Calculated properties

Formula	Case	Functional	Molar entropy at 298 K and 1 bar referenced to the isolated reactants [J/(mol K)]	r(Ta–O) for the extra bond linking the two reactants [Å]	MBO of the extra Ta–O bond between the two reactants	Σq_Hirshfeld (atoms of reactant 1) [e]	α minus β electron population on the first reactant's atoms
the reactant complex of the gas-phase abstraction Ta(CH3O)5 + OH → Ta(CH3O)4(HCHO) + H2O	doublet	ωB97X-D3(BJ)	-150.5	1.97	1.04	0.21	1.00